formula & system & theory & remark & mean nearest-neighbor distance of C [Å] & shortest nearest-neighbor distance of C [Å] & longest nearest-neighbor distance of C [Å] & displacement of C from the lattice site [Å] & magnetic moment per dopant [μB] & mean nearest-neighbor distance of the replaced atom in the undoped host [Å] \\
\hline
InAlP2:C (P-4m2, 12.5% of Al sites, [C] = 1.4×10²¹ cm⁻³) & ordered alloy, periodic array of neutral dopants, at the undoped r2SCAN lattice, site symmetry m & DFT (r2SCAN) & not checked against measurements; another form is close in energy, and other methods may prefer it & 2.162 & 1.863 & 3.020 & 0.65 & 1 & 2.389 \\